Simulation summary

W at the Cu(111)/Ru(0001) coincidence interface, lowest-energy site, 1 solute atom per 0.72 nm², 13:12 coincidence of surface unit cells, 16.1° in-plane rotation, Ru strained by -2.7% and -2.7% by r2SCAN meta-GGA (remark: an idealized interface, with no sites tried inside the Ru) => shortest W-Ru distance from the solute 2.46 Å, shortest W-Cu distance from the solute 2.51 Å, Bader charge of the W solute 0.70 e, Hirshfeld magnetic moment of the W solute 0.00 μB, Voronoi volume of the W solute 12.6 Å³